Crystal & Symmetry & System & Theory & Remark & Result \\
\hline
cubic iridium & No. 225 & isolated 0.68 nm thick (110) slab, slab of 5 atomic layers, ordered N adlayer (9.5 atoms/nm²) on the top surface, 300 K, transport along [001] & RPBE on rescaled r2SCAN geometries & not checked against measurements & width-normalised ballistic conductance for a chemical potential shift of -0.2 eV 7.23 G₀/nm; width-normalised ballistic conductance for a chemical potential shift of -0.1 eV 8.99 G₀/nm; width-normalised ballistic conductance for a chemical potential shift of +0.1 eV 8.12 G₀/nm; width-normalised ballistic conductance for a chemical potential shift of +0.2 eV 7.63 G₀/nm \\
amorphous 2:1:2 indium-gallium-zinc oxide & - & Ga atom (bonded to 5 O; 3.94 Å from the defect) at interstitial H (charge +1; as a hydroxyl; nearest metals In at 2.5 Å, Zn at 2.7 Å, In at 2.8 Å, Ga at 2.9 Å and In at 3.1 Å) & r²SCAN & not checked against measurements; a learned potential made the glass; without the cell's charged background, about 0.2 eV higher per unit of positive charge; with the core hole its sign may differ & initial-state gallium 1s core-electron binding energy minus its mean value in the film without defects -0.17 eV; Ga 1s binding energy shift in the initial-state approximation, relative to the same atom without the defect 0.08 eV \\
clean (111) surface of copper & - & reaction Hf(NMe2)4 → Hf(NMe2)3* + NMe2* (Hf(NMe2)4 = tetrakis(dimethylamido)hafnium) at a full inhibitor layer of pivalic acid (bound by tBuCOOH → C5H9O2* + ½ H2; 3.4 per nm²), in-plane cell area 1.48 nm², pressure of the gas 10 Pa & transition-state theory on rev-vdW-DF2//r2SCAN+rVV10 & not checked against measurements; a higher saddle may lie on the way; an unconfirmed saddle; the inhibitors move aside, over an unknown barrier; the product can fall back, so it assumes a further step that takes 1 s; with estimated vibrations & log10 of the net rate per site in s⁻¹ at 150 °C, for this reaction in the absence of competing ones -42.6; log10 of the net rate per site in s⁻¹ at 250 °C, for this reaction in the absence of competing ones -38.0; log10 of the net rate per site in s⁻¹ at 350 °C, for this reaction in the absence of competing ones -34.8 \\
tetragonal (P42/nmc) HfO2 with Al on 6.25% of the cation sites and compensating vacancies on 1.56% of the O sites & - & clamped to the polar phase's (001) plane at +3% biaxial strain, in its own lowest orientation, one quasi-random Hf30Al2O63 cell & r2SCAN+rVV10 & the tetragonal cell is distorted, and is tetragonal only on average & crystal density 9.649 g cm⁻³; effective infrared-active mode frequency 269 cm⁻¹ \\
amorphous 4:2:3 indium-gallium-zinc oxide & - & O atom (bonded to 2 In and 1 Zn at 1.99 to 2.04 Å), non-defective cell, melt-quench realization 2 & r²SCAN & such values missed their lab check; a learned potential made the glass & ¹⁷O quadrupole coupling constant (C_Q) 5.99 MHz; quadrupolar asymmetry parameter η_Q 0.11 \\
zinc-blende boron arsenide & - & Cr_B center, q = +1, 2S = 2, no scattering by free electrons or holes & r2SCAN + T-matrix and Boltzmann transport & this method missed its lab check on dopants that give free carriers; leaves out scattering by the defect's spin or reorientation; rough, as it's largely extrapolated to long waves & phonon thermal conductivity at room temperature and a defect density of 1 × 10²¹ cm⁻³ 41.0 W/m·K \\
gas-phase reaction Al(CH3CH(CH2)CH3)2Br → Al(CH3CH(CH2)CH3)Br + CH3CH(CH2)CH3 & - & - & r2SCAN+rVV10//PBE0-D3(BJ) & not checked against measurements & molar reaction enthalpy at 298 K 297.7 kJ mol⁻¹ \\
Ru(0001)-p(2×2)-O (θ = 1/4, hcp sites) & - & C atom (bonded to H, C and N, and to Ru of the surface; one of 2 alike) of intact adsorbed 1,3-dimethylimidazol-2-ylidene, surface coverage 0.99 nm⁻² & PBEsol ΔSCF on r2SCAN+rVV10 geometries & its lab check passed, but had no case like this; a bond of the surface opens & C 1s XPS peak position on a Fermi-referenced binding-energy scale calibrated with one measured line 285.56 eV \\
cubic indium(III) phosphide & No. 216 & under uniaxial compression along [110], all other stress components relaxed & RPBE & - & true compressive stress at 0.8% compression 0.66 GPa; true compressive stress at 2% compression 1.69 GPa; true compressive stress at 4% compression 3.50 GPa; true compressive stress at 6% compression 5.43 GPa; true compressive stress at 8% compression 7.50 GPa; true compressive stress at 10% compression 9.72 GPa \\
4H-silicon carbide & - & C_i center, μ_tot(q = -1) = 1 μB, μ_tot(q = -2) = 0 μB & HSE & - & (-1/-2) thermodynamic transition level above the valence band edge 2.75 eV; (-1/-2) thermodynamic transition level below the conduction band edge 0.39 eV \\
amorphous In-Ga-Zn oxide (In:Ga:Zn = 1:3:6) & - & O atom (bonded to 1 In, 1 Ga and 2 Zn; 2.89 Å from the defect) at an O vacancy holding two H (charge +2; as one H on metal and a hydroxyl; the missing O was bonded to 1 Ga and 3 Zn; nearest metals Ga at 1.8 Å, Zn at 2.1 Å, Zn at 2.3 Å, Zn at 2.8 Å and Zn at 3.3 Å) & LAK on r2SCAN geometries & such values missed their lab check; a learned potential made the glass; the structure isn't a minimum in HSE06 & ¹⁷O quadrupole coupling constant (C_Q) 2.77 MHz \\
ZnF2(110) & - & reaction Zn(acac)* + F* + Sn(acac)2(g) → Zn(acac)2* + SnF(acac)(g) at a top Zn atom (originally bonded to 5 F), 1.65 nm² cell & r2SCAN+rVV10 & not checked against measurements; a state may be metastable; crowded by its periodic images & ligand uptake energy (negative = exothermic) 0.16 eV \\
alpha-aluminum oxide & - & In_Al center, charge state -2, off-center In, free-carrier scattering neglected, defect concentration 1×10²⁰ cm⁻³, directionally averaged & PBEsol (partly with r2SCAN force constants) + T-matrix and Boltzmann transport & the same calculation in r2SCAN missed its lab check on dopants that give free carriers; the defect's scattering is probably a little low; may not be converged in the phonon mesh & reduction in lattice thermal conductivity at room temperature 35 %; 1/κ_defective − 1/κ_pristine at room temperature 15 m K/kW \\
nonpolar orthorhombic Pbcn polymorph of Hf0.5Zr0.5O2 at an Ti cation fraction of 6.25% & - & -1% biaxial strain relative to the polar phase's (001) plane, lowest-energy orientation for this phase, one Hf15Zr15Ti2O64 SQS cell & GGA-PBEsol & not checked against measurements & energy referenced to the polar Pca21 film 56.8 meV per formula unit \\
wurtzite aluminum nitride & No. 186 & C_N-Si_Al complex, ground-state structure at each charge state q & DD-r2SCAN & not checked against measurements & min eig(P_ij), elastic dipole tensor, q = +1, E_F − E_VBM = 0 (positive for expansion) -1.8 eV; intermediate principal value of the elastic dipole tensor (positive = expansive) for charge state +1, Fermi level at the VBM -1.4 eV; maximum eigenvalue of the elastic dipole tensor P_ij for q = +1 and E_F = E_VBM (positive = expansive) 4.8 eV \\
diamond cubic silicon & No. 227 & N_Si-Sn_Si complex, charge -1, atom: Si with 1 N at 1.84 Å and 3 Si at 2.36 to 2.43 Å, 1.8 Å from the defect & r2SCAN ΔSCF & such values missed their lab check; one k-point can split like atoms by about 0.3 eV; the frozen core may make Si's shifts 10 to 20% too large & Si 2p binding energy shift with respect to the pristine bulk 0.63 eV; initial-state term of ΔE_B(Si 2p) (defective minus perfect crystal) 0.59 eV; ΔE_B(Si 2p) due to final-state effects (vs. the pristine host) 0.04 eV \\